First-principles data

SrAu2Al2 intermetallic [I4/mmm], (100) surface plane, 4.3 Å slab | HSE | calculated energy band gap: 0.0 eV
Zr3Nb2MoN6 [P-6m2], neutral Mo vacancy, 48-atom cell, from the pure elements | r²SCAN+SOC (remark: doubtful: it includes the strain energy of another functional's geometry) | formation enthalpy: 0.7 eV